First-principles data

Ca$_4$H$_3$F$_5$ (No. 6) / hybrid DFT (HSE06) / mean bond length at the F site for 3-fold coordination 2.377 Å / mean bond length at the H site for 3-fold coordination 2.316 Å